Simulation summary

r2SCAN meta-GGA predicts that KNiSnS3 [P21/m] has a sizes of spin moments (with spin-orbit coupling, Ni) of 0.77 μB.

r2SCAN meta-GGA gives In2GaF5 [P4/mmm] a shear modulus of 9.9 GPa, a Young's modulus of 26.7 GPa, a Poisson ratio of 0.35, a density of 4.41 g/cm³, a hydrostatic bulk modulus of 25.7 GPa and a universal anisotropy index of 3.5.

r2SCAN meta-GGA predicts that NbN (niobium nitride) [P-62m] has an elastic constant (C11) of 516 GPa, an elastic constant (C12) of 209 GPa, an elastic constant (C13) of 153 GPa, an elastic constant (C33) of 640 GPa and an elastic constant (C44) of 179 GPa.

HSE06 hybrid DFT predicts that C8H12BClN4Se2Zn [P-1] has a computed band gap of 4.26 eV.